CdTe, Na on the Cd site next to H in an interstitial position, charge 0, C3v symmetry, local vibrational mode: the 4th highest of 4, mostly of atoms other than the defect's H and Na, 2-fold degenerate | r2SCAN (remark: may lie within the host's longitudinal optical band) | harmonic wavenumber: 161 cm-1
non-crystalline Ga-Zn oxide of metal composition Ga:Zn = 2:1, Zn atom (bonded to 5 O; 3.06 Å from the defect) at an O vacancy (charge 0; the missing O was bonded to 2 Ga and 1 Zn; nearest metals Ga at 1.4 Å, Ga at 1.5 Å, Zn at 2.1 Å, Zn at 3.1 Å and Ga at 3.1 Å) | r2SCAN (remark: not checked against measurements; a learned potential made the glass; with the core hole its sign may differ) | initial-state Zn 1s binding-energy shift (relative to its element's mean in the defect-free film): -0.17 eV | initial-state Zn 1s binding-energy shift (relative to the same atom without the defect): -0.05 eV
B1 PbSe, O in an interstitial position | r2SCAN+rVV10 | Bader charge of the O atom (defect charge 0): -1.10 e | Bader charge of the O atom (defect charge -2): -1.23 e
amorphous In-Ga-Zn oxide (In:Ga:Zn = 2:1:3), Zn atom (bonded to 4 O at 1.89 to 2.03 Å), defect-free, quenched sample 6 | HSE06 on r2SCAN geometries (remark: such values missed their lab check; a learned potential made the glass) | quadrupole coupling C_Q of ⁶⁷Zn: 26.9 MHz
wurtzite AlN (P63mc), O on N's site next to a vacancy of N, charge -1, Cs symmetry, atom: the defect's O, with 3 Al as neighbours | HSE06 at r2SCAN's lattice | single-atom (Einstein) wavenumber (stiffest axis, with all other atoms held): 604 cm-1
monoclinic Ga₂O₃, Pd on the Ga site, charge -1, spin 1, on the Ga site with 6 O at a mean 2.00 Å, about Cs symmetry, nucleus: O with 3 Ga at 1.84 to 2.03 Å and 1 Pd at 2.17 Å, 2.17 Å from the atom with the most spin, mean of 3 alike | r2SCAN on HSE06 geometries (remark: in a test radical the isotropic part was over 25% off the all-electron value) | isotropic ¹⁷O hyperfine coupling a: -33.9 MHz | axial ¹⁷O hyperfine coupling b (A∥ = a + 2b): -7.91 MHz
InP (No. 216), periodically ordered alloy containing 1 Be_In per 8 In lattice sites, electrically neutral F4̄3m cell of In₇BeP₈, shear loading along [112̄] on (111), fully relaxed apart from the imposed shear | r2SCAN | distance between the Be-P neighbours that the load stretches most (at 0% shear strain): 2.281 Å | distance between the Be-P neighbours that the load stretches most (at 1.4% shear strain): 2.282 Å | distance between the Be-P neighbours that the load stretches most (at 3.5% shear strain): 2.283 Å | distance between the Be-P neighbours that the load stretches most (at 7% shear strain): 2.287 Å | distance between the Be-P neighbours that the load stretches most (at 10.5% shear strain): 2.292 Å | distance between the Be-P neighbours that the load stretches most (at 14% shear strain): 2.300 Å
decomposition of adsorbed Co(CH₃N(CH₃)CH₂CHN(CH₃)CH₃)Cl₂ into adsorbed CoCl₂ and adsorbed CH₃N(CH₃)CH₂CHN(CH₃)CH₃ on the Si-terminated (111) surface of CoSi₂ | RPBE//rev-vdW-DF2 (remark: a bond is so stretched that an adsorbate may be little more than its pieces; the top lies below the separated reactants or products) | activation barrier from the adsorbed reactant: -0.02 eV
hexagonal La₂O₃ (No. 164), Fe on the La site, M_tot = 4 μ_B at q = -1, M_tot = 3 μ_B at q = -2 | HSE06 (remark: it has rearranged away from the named sites) | transition level above valence band (-1/-2): 4.41 eV | transition level below conduction band (-1/-2): 0.83 eV
ordered Ga₀.₇₅Al₀.₂₅P (No. 215), Sc on the Al site, chemically ordered alloy, elemental reservoirs (Δμ_i = 0 for all species) | HSE06 (remark: a hybrid suits this metal reservoir poorly; not checked against measurements) | formation energy with Fermi level in mid gap: -0.10 eV | most stable charge with Fermi level in mid gap: 0.00 e | formation energy with Fermi level at valence band top (charge 0): -0.10 eV
non-crystalline In–Ga–Zn oxide with [In]:[Ga]:[Zn] = 2:3:1, Ga atom (bonded to 5 O; 3.81 Å from the defect) at interstitial H (charge -1; as a hydroxyl; nearest metals In at 2.6 Å, Ga at 2.8 Å, In at 2.9 Å, Ga at 3.0 Å and In at 3.1 Å) | r2SCAN (remark: such values missed their lab check; a learned potential made the glass; metals trap two of the electrons, and in HSE06 such forms are almost never as stable as charge +1; includes a lasting rearrangement of the glass) | quadrupole coupling C_Q of ⁷¹Ga: 9.6 MHz | field-gradient asymmetry η: 0.61
Nb₂N (No. 162), Sc diffusion via vacancies, occupying the Nb lattice site, associated with a missing Nb atom | r2SCAN (remark: not checked against measurements) | solute-vacancy binding energy (positive if they attract): -0.03 eV
β-Si₃N₄(0001) surface with 6.0 NH₂/nm² and 6.0 NH/nm², reaction N-Zr(C5H5)(NH2)2* + NH3 → N-Zr(NH2)3* + CpH (co-reactant's ligand exchange; following N-H* + ZrCp(NMe2)3 → N-Zr(C5H5)(NMe2)2* + HNMe2 and then N-Zr(C5H5)(NMe2)2* + NH3 → N-Zr(C5H5)(NH2)(NMe2)* + HNMe2 and then N-Zr(C5H5)(NH2)(NMe2)* + NH3 → N-Zr(C5H5)(NH2)2* + HNMe2; the grafted Zr is bonded to one NH of the surface), 1.50 nm² supercell | transition-state theory on HSE06-D3(BJ)//r2SCAN+rVV10 with a CCSD(T) cluster correction (remark: r2SCAN+rVV10 missed its lab check on barriers; a higher saddle may lie on the way) | log10 of the rate of crossing the barrier in s⁻¹ (from the gas at 1 Torr, per free site, 100 °C): -16.9 | log10 of the rate of crossing the barrier in s⁻¹ (from the gas at 1 Torr, per free site, 200 °C): -12.7 | log10 of the rate of crossing the barrier in s⁻¹ (from the gas at 1 Torr, per free site, 300 °C): -10.0 | log10 of the rate of crossing the barrier in s⁻¹ (from the gas at 1 Torr, per free site, 400 °C): -8.0 | log10 of the rate constant of crossing the barrier in s⁻¹ (from the adsorbed state, 100 °C): -14.5 | log10 of the rate constant of crossing the barrier in s⁻¹ (from the adsorbed state, 200 °C): -8.4
unpassivated (110) face of rutile-structured TiO₂, ordered monolayer of the thiol C11H24OS (R-SH → RS* + H*, R = 11-hydroxyundecyl, H* on a surface anion), packing density 2.61 molecules/nm², 1 per supercell | r2SCAN+rVV10 on rev-vdW-DF2 geometries (remark: this kind of calculation missed its lab check; sensitive to the slab's thickness; such changes were mostly too negative) | change in work function on coating (the step in the vacuum level, with no band bending): -1.31 eV
glassy InGaZnO₄, O atom (bonded to 3 Ga; 3.51 Å from the defect) at an O vacancy holding one H (charge -1; as H on metal; the missing O was bonded to 3 In; nearest metals In at 1.7 Å, In at 1.8 Å, In at 2.2 Å, Zn at 3.1 Å and In at 3.2 Å) | r2SCAN (remark: such values missed their lab check; a learned potential made the glass; it may ionize in a larger cell; metals trap two of the electrons, and in HSE06 such forms are almost never as stable as charge +1) | quadrupole coupling C_Q of ¹⁷O: 6.00 MHz | field-gradient asymmetry η: 0.32
gaseous Mo(HCOO)CpCl2 | PBE0-D3(BJ)//ωB97X-D3(BJ) (remark: the singlet is spin-contaminated, so the true gap may be twice this) | energy of the singlet relative to the triplet: 27.6 kJ/mol
non-crystalline Ga-Zn oxide of metal composition Ga:Zn = 1:5, O atom (bonded to 1 Ga and 3 Zn at 1.86 to 2.14 Å), melt-quench model no. 6, without defects | HSE06 on r2SCAN geometries (remark: such values missed their lab check; a learned potential made the glass) | quadrupole coupling C_Q of ¹⁷O: -1.70 MHz
the reaction Rh(cod)Cp(g) + 5/18 (CH3)3CNH2(g) → Rh(s) + cod(g) + 35/18 CH3CCH(g) + 5/18 HCN(g), cod: 1,5-cyclooctadiene | CCSD(T) with measured sublimation enthalpies | reaction enthalpy at 298 K: 3.44 eV
activated complex through which SnHCl₃ and BH₃ exchange ligands in the gas phase to form SnH₂Cl₂ and BH₂Cl, reaction path with 2S+1 = 1 | ωB97X-D3(BJ) | Sn-Cl distance (breaking bond): 2.51 Å | Sn-Cl Mayer bond order (breaking bond): 0.53 | B-H distance (breaking bond): 1.27 Å | B-H Mayer bond order (breaking bond): 0.62 | Sn-H distance (forming bond): 1.96 Å | Sn-H Mayer bond order (forming bond): 0.33
hydroxylated MgO(111), with 13.1 bridging OH per nm², recoil ejection of Mg from the surface, Mg recoil perpendicular to and away from the surface, site 2.02 Å below the outermost atom, 6 Mg–O surface bonds, cell area 0.91 nm², 0 K | HSE06 on r2SCAN geometries (remark: not checked against measurements) | frozen-atom removal energy (to take neutral Mg far away with every atom frozen): 12.64 eV
hydroxylated monoclinic HfO2(-111), with 2.3 terminal OH and 2.3 bridging OH per nm², O atom (in C4H13N2OSn; bonded to H and Sn, and to Hf of the surface) of the adsorbed product of the step O-Sn(NMe2)3* + H2O → O-Sn(NMe2)2(OH)* + HNMe2 (earlier: Sn(NMe2)4 binds at O-H and loses NMe2 as HNMe2), coverage 0.76 per nm² | PBEsol ΔSCF on r2SCAN+rVV10 geometries (remark: its lab check passed, but had no case like this; the product may have lower forms) | core-level O 1s binding energy (from the vacuum level of the adsorbate-free surface, calibrated to one measured line): 537.37 eV | core-level O 1s binding-energy shift (relative to the substrate's own line): 2.03 eV
clean Pt(111), Xe atom (bonded to Pt of the surface) of reacted XeF2 (split into Xe (on Pt) and 2 × F (on Pt)), surface coverage 0.94 nm⁻² | RPBE ΔSCF on r2SCAN+rVV10 geometries (remark: not checked against measurements; other products may be lower) | core-level Xe 3d5/2 binding-energy shift (relative to Xe bonded to 2 F in gaseous XeF2, after adding the adsorbate-free surface's work function): -5.12 eV
added carbon atom in amorphous Ta₃₆Si₁₄N₅₀, mean over sampled cells, zero-point vibrations neglected | RPBE on rescaled r2SCAN geometries (remark: not checked against measurements; a cell of the glass isn't fully settled; the settled glass's own saddles weren't calculated, which makes the barrier unsure; a most stable site has a host atom moved to another place, and a lower one may have been missed; for H in metallic glasses such barriers are mostly above the measured ones; a learned potential made the glass) | activation energy of diffusion: 2.92 eV
GaAs(110), clean surface, band of the rock of CH3 bonded to Si (mixed with the antisymmetric Si-C stretch of CH3 bonded to Si; the 3rd highest in wavenumber of 3 such; 3 modes per cell) at the reacting site after the step SiMe3(NMe2) → SiMe3* + NMe2*, cell area 1.4 nm² | r2SCAN+rVV10 (remark: not checked against measurements; the product may have lower forms) | infrared intensity (per cell, field normal to the surface): 0.4 km/mol
short-circuited NbN(111)/wz-Al₀.₈₆Sc₀.₁₄N(0001)/NbN(111) heterostructure with each electrode terminated by its Nb plane, single-domain film of 8 cation layers, zigzag-chain ordering of the minority cation, abrupt interfaces, rocksalt NbN coherently strained to the film | TASK on r2SCAN+rVV10 geometries (remark: not checked against measurements) | out-of-plane electric field in the film (negative if it opposes the polarization): 6.6 MV/cm
ordered Hf₀.₅Zr₀.₅O₂ (No. 7), Al on the Hf site next to Ta on the Hf site, polar orthorhombic phase, Hf and Zr in alternate (001) planes, charge -1, spin 1/2, about C1 symmetry, nucleus: Zr with 7 O at 2.08 to 2.29 Å, 3.39 Å from the atom with the most spin | HSE06 (remark: hardly checked against measurements for such a metal; the isotropic part is numerically unsure by about 3 MHz; the isotropic part lacks core polarization) | principal ⁹¹Zr hyperfine value (smallest in size): -5.33 MHz | principal ⁹¹Zr hyperfine value (middle in size): -6.90 MHz | principal ⁹¹Zr hyperfine value (largest in size): -7.49 MHz
amorphous Al₂O₃ film surface carrying 7.2 fluorine atoms per nm², ligand transfer F* + SiCl(CH3)3 → Cl* + SiF(CH3)3, which hands Cl to a top Al atom (originally bonded to 2 O and 2 F), 1.11 nm² surface cell | RPBE//r2SCAN+rVV10 (remark: not checked against measurements; one patch of a glass that a learned potential made; the surface is metastable, as it has a lower form) | energy of the most strongly bound state found (relative to the separated reactants): -0.54 eV | reaction energy (from the most strongly bound state found to the separated products): 0.49 eV
V_O near the GeO₂/Ge(001) interface, 5.1 Å into the amorphous GeO2 from interface 2, total charge 0, reaction: Ge-Ge + HF → Ge-F + H-Ge | r2SCAN + transition-state theory with a kT/h prefactor (remark: one path at one site in one model; may include a change elsewhere in the stack; not checked against measurements) | log10 of the zero-point-corrected forward rate per second (at 125 °C): -1.8 | log10 of the zero-point-corrected forward rate per second (at 400 °C): 4.5 | log10 of the zero-point-corrected reverse rate per second (at 125 °C): -13.0 | log10 of the zero-point-corrected reverse rate per second (at 400 °C): -2.2
(110) face of rutile SnO₂ without adsorbates, reaction Sn* + SiBr4(g) → [1 Si in Sn's place]* + SnBr4(g) at a top Sn atom (originally bonded to 5 O), 1.29 nm² surface cell | ωB97M-V//r2SCAN+rVV10 (remark: not checked against measurements; sensitive to the slab's thickness) | reaction energy of the conversion: -1.31 eV
AlSb, W on the Al site, defect charge +1, spin moment 2 μ_B, concentration 1·10²⁰ cm⁻³, neglecting scattering by free electrons and holes | PBEsol (partly with r2SCAN force constants) + T-matrix and Boltzmann transport (remark: the same calculation in r2SCAN missed its lab check on dopants that give free carriers; the defect's scattering is probably a little low; leaves out scattering by the defect's spin or reorientation) | reduction of the lattice thermal conductivity at 300 K: 57 % | added thermal resistivity at 300 K: 33 m K/kW
polar orthorhombic (Pca2_1) Hf₀.₅Zr₀.₅O₂, Gd on 6.25% of cation sites, Si on 3.12% of cation sites, compensating O vacancies on 1.56% of O sites, fully relaxed, single Zr₁₅Hf₁₄Gd₂SiO₆₃ SQS | LDA (remark: not checked against measurements) | Hill bulk modulus: 216 GPa | Hill shear modulus: 94 GPa
TiSi2 (Fddd), free-standing 2.98 nm thick (001) film, with a the shortest axis and c the longest, 14 atomic layers, with 5.1 H atoms/nm² adsorbed in an ordered layer on the top face | r2SCAN (remark: this method missed its lab check on elements' work functions) | work function (mean of the top and bottom faces): 3.76 eV